Formula & System & Functional & Remark & BE(Pt 4f7/2) relative to the Fermi edge with single-line experimental calibration [eV] & Pt 4f7/2 relative binding energy (substrate line set to zero) [eV] \\
\hline
bare Pt(111) & surface Pt atom (bonded to H and 9 Pt; 0.1 Å above the adsorbate-free surface's top heavy atom; one of 3 alike) beside the adsorbed product of the step H2O → OH* + H* (H2O dissociates at a bond to H), coverage 0.94 per nm² & PBEsol ΔSCF on r2SCAN+rVV10 geometries & the program warned about the relaxation's electronic state; the product may have lower forms & 70.83 & -0.23 \\